near-interfacial V_O in model 2 of an amorphous SiO₂/InGaZnO₄ bilayer, both layers amorphous, 1.8 Å into the amorphous SiO2 from interface 1, total charge 0, reaction: Si-Si + NH3 → Si-NH2 + H-Si
functional: HSE
remark: one path at one site in one model; may include a change elsewhere in the stack; more than one step, with one saddle converged; not checked against measurements
transition-state energy relative to the isolated neutral site and gas-phase NH₃: 0.66 eV

normal Hf-O bond near the interface of a-HfO₂ on a-SiO₂, 2.1 Å into the amorphous HfO2 from interface 1, total charge 0, reaction: among the atoms of Hf-O + NH3, a step that breaks Hf-O, Hf-O, Hf-O, Hf-O, Hf-O, Hf-O, Hf-O and N-H and forms Hf-O, Hf-N, Hf-O and O-H
functional: HISS
remark: one path at one site in one model; a more direct path may be much lower; an end point may not be fully relaxed; more than one step, with one saddle converged; not checked against measurements
transition-state energy relative to the isolated neutral site and gas-phase NH₃: 2.44 eV

normal Si-Si bond near the interface between SiO₂ and Si₀.₇₅Ge₀.₂₅(001) strained to the Si lattice constant, 1.6 Å into the Si0.75Ge0.25 from interface 1, total charge 0, reaction: Si-Si + NH3 → Si-NH2 + H-Si
functional: HSE
remark: one path at one site in one model; the bonds that change differ from those named; not checked against measurements
transition-state energy relative to the isolated neutral site and gas-phase NH₃: 3.02 eV
formation energy of the final state from the neutral site and gas-phase NH₃: 1.33 eV

normal In-O bond near the interface of a-Al₂O₃ on a-InGaZnO₄, 2.0 Å into the amorphous InGaZnO4 from interface 1, total charge 0, reaction: In-O + NH3 → In-NH2 + H-O
functional: r²SCAN
remark: one path at one site in one model; the bonds that change differ from those named; an end point may not be fully relaxed; more than one step, with one saddle converged; not checked against measurements
transition-state energy relative to the isolated neutral site and gas-phase NH₃: 1.02 eV

a regular Ga-O bond near the interface of amorphous Al2O3 on amorphous In3GaZn2O8, 0.4 Å into the amorphous Al2O3 from interface 1, total charge 0, reaction: Ga-O + NH3 → Ga-NH2 + H-O
functional: RPBE
remark: one path at one site in one model; a doubtful saddle; no saddle lies above both ends; not checked against measurements
transition-state energy relative to the isolated neutral site and gas-phase NH₃: 2.86 eV